When a substrate-free layer, 2.95 nm thick, parallel to the (110) plane of Si2 W1 (I4/mmm) (13 atomic layers) is calculated with RPBE on rescaled r²SCAN geometries (remark: not checked against measurements), the E − E_bulk per atom at 0 K is 0.123 eV/atom and the excess energy per unit nominal surface area at 0 K is 2.13 J m⁻².
When the reaction Si3H8* → SiH3SiHSiH3* + H* on Si-terminated Mo3Si(110) precovered with 14.8 F per nm² (1.35 nm² cell) is calculated with rev-vdW-DF2 (remark: not checked against measurements; the surface itself rearranges; the layer rearranges into a lower form than its reference; it may split as it lands; may include a further rebuilding of the surface), the reaction energy E_rxn, non-interacting separate adsorbates is 0.10 eV.
When the ligand transfer F* + Si(CH3)4 → CH3* + SiF(CH3)3, which hands CH3 to a top Sn atom (originally bonded to 5 O and 1 F) on fluorinated rutile SnO₂(110) surface with F coverage of 9.3 nm⁻² (1.29 nm² cell) is calculated with RPBE//r²SCAN+rVV10 (remark: r2SCAN+rVV10 missed its lab check on barriers; a higher saddle may lie on the way; a lower path may exist; sensitive to the slab's thickness), the reaction barrier with respect to the adsorbed reactant is 1.78 eV, the ETS − E_separated reactants is 1.93 eV and the reverse reaction barrier with the products still adsorbed is 1.42 eV.
We ran DD-r²SCAN on a Ga-site vacancy in GaSb-I (in its lowest form at each charge) (remark: not checked against measurements) and found that its defect relaxation volume in charge state -2 at EF = E_VBM is -21.0 Å³, its V_rel (q = -2, EF = CBM) is -67.5 Å³, its dΔE_f/dε for (001) in-plane biaxial strain (positive in tension), q = -2, εF = 0 at the VBM is 83 meV/%, its minimum ∂E_form/∂ε over orientations, uniaxial tension along [110] with lateral relaxation, charge state -2, Fermi level at Ev is 17 meV/% and its strain coefficient of the formation energy (tension positive) for uniaxial loading along [110] with free lateral relaxation, most positive over orientations, charge -2, Fermi level at EV is 63 meV/%.
When the conversion of Co₂(CO)₈(g) + SiH₂I₂(g) into Co₂Si(s) + 8 CO(g) + 2 HI(g) is calculated with optB88-vdW//rev-vdW-DF2 (remark: this method missed its lab check, putting depositions too far uphill), the electronic energy change of the reaction, ΔE is 6.32 eV, the free energy change of the reaction at 200 °C, 1 bar of each gas is 0.41 eV, the free energy change of the reaction at 300 °C, 1 bar of each gas is -0.71 eV and the free energy change of the reaction at 400 °C, 1 bar of each gas is -1.81 eV.
We ran r2SCAN meta-GGA on the H interstitial next to O-site N in α-SnO (P4/nmm) (charge 0, C1 but nearly Cs symmetry, local vibrational mode: the highest of 4, mainly a stretch of N-H) and found that its v = 0 → 1 transition wavenumber in this mode's one-dimensional anharmonic potential is 3109 1/cm, its anharmonic first-overtone frequency is 6017 1/cm, its anharmonic fundamental frequency with H replaced by D is 2309 1/cm, its anharmonic isotopic frequency ratio ν_H/νD is 1.346 and its percentage change in wavenumber from harmonic to anharmonic is -5.7 %.
When the removal of one surface atom as CF2(g) on initially bare diamond(100), with symmetric dimers (2×1), after adsorbing 15.8 HF per nm² (1.01 nm² cell) is calculated with r²SCAN+rVV10 (remark: not checked against measurements; an upper bound; r2SCAN+rVV10's magnetism here may be an artefact), the E_rem, lowest value among the sites found, any ligands sourced from the surface is 5.90 eV.
When Hf-site Si next to Hf-site Si in m-HfO₂ (charge -1, spin 1/2, about C1 symmetry, nucleus: Si with 3 O at 1.67 to 1.70 Å, part of the defect and with the most spin) is calculated with PBEsol on HSE06 geometries (remark: this charge is never the stable one; the isotropic part lacks core polarization), the Fermi-contact hyperfine coupling a for silicon-29 is -1533 MHz and the anisotropic HF interaction constant b for ²⁹Si (defined by A∥ = a + 2b) is -52.8 MHz.
When cleavage of the SiH(OH)-Si back bond (the Si-Si bond) by water with H₃PO₄ as helper on an edge of a ten-atom Si cluster capped with H, representing a Si(100) face, in aqueous solution (3 further explicit waters, etchant at 1 mol/L, associative path) is calculated with B3LYP-D4/C-PCM (remark: this method missed its lab check), the free energy difference at 25 °C between the two points that fix the ωB97M-V barrier (upper minus lower) is 109.9 kJ mol⁻¹.
We ran r2SCAN meta-GGA on Ar solute at the Σ5(210)[001] STGB in bcc Mo (substituting on the most compressed Mo site, one solute atom per 0.89 nm²) (remark: this method missed its lab check) and found that its segregation energy from substitutional solution in bulk molybdenum (negative when the solute is bound) is -0.99 eV.
When a single Zn adatom on Ta(100) is calculated with RPBE (remark: the same calculation in r2SCAN+rVV10 missed its lab check on metal adatoms), the energy of adsorption from the free atom (negative for stable adsorption) is -1.048 eV.
We ran harmonic transition-state theory on RPBE//rev-vdW-DF2 on the surface reaction of acac ligands with adsorbed N₂H₄ to adsorbed Hacac and NH₂NH on Rh(100) (Hacac: acetylacetone (enol), acac: acetylacetonate) (remark: a lower minimum lies just before the saddle) and found that its base-10 logarithm of the per-site forward rate constant in s⁻¹ at 200 °C and unit coverages is 7.0, its base-10 logarithm of the per-site forward rate constant in s⁻¹ at 300 °C and unit coverages is 7.9 and its base-10 logarithm of the per-site forward rate constant in s⁻¹ at 400 °C and unit coverages is 8.5.
We ran r2SCAN meta-GGA on a near-interface V_O–F defect in the m-HfO₂(001)/a-SiO₂ stack (2.5 Å into the monoclinic HfO2 from interface 1) (remark: one site in one model; not checked against measurements) and found that its binding energy (positive if bound) relative to interstitial F 3.4 Å into the monoclinic HfO2 (Fermi level at the VBM of monoclinic HfO2) is 3.65 eV, its binding energy (positive if bound) relative to interstitial F 3.4 Å into the monoclinic HfO2 (Fermi level at mid-gap of monoclinic HfO2) is 3.65 eV and its binding energy (positive if bound) relative to interstitial F 3.4 Å into the monoclinic HfO2 (Fermi level at the CBM of monoclinic HfO2) is -0.28 eV.
When an O atom (bonded to 3 In and 1 Ga; 3.55 Å from the defect) at interstitial H (charge +1; as a hydroxyl; nearest metals Ga at 2.3 Å, In at 2.7 Å, Ga at 3.1 Å, In at 3.3 Å and Ga at 3.3 Å) in amorphous ternary oxide containing indium and gallium in a mole ratio of 1 to 2 is calculated with HSE06 on r²SCAN geometries (remark: such values missed their lab check; a learned potential made the glass), the ¹⁷O NMR quadrupolar coupling parameter C_Q is -2.84 MHz.
We ran DFT (PBEsol) on Cu (Fm3̄m) (in uniaxial strain normal to (100), lateral lattice held) (remark: past the first instability in r2SCAN) and found that its true stress at 15% tensile strain is 21.2 GPa.
When an In atom (bonded to 5 O; 2.70 Å from the defect) at an O vacancy (charge +2; the missing O was bonded to 4 In; nearest metals In at 2.1 Å, In at 2.2 Å, In at 2.5 Å, In at 2.7 Å and In at 3.0 Å) in In-Ga-Zn oxide (amorphous, 10:1:1 metal atomic ratio) is calculated with r2SCAN meta-GGA (remark: such values missed their lab check, which had only other elements; a learned potential made the glass; includes a lasting rearrangement of the glass), the ¹¹⁵In NMR quadrupolar coupling parameter C_Q is 157 MHz and the EFG asymmetry parameter η is 0.45.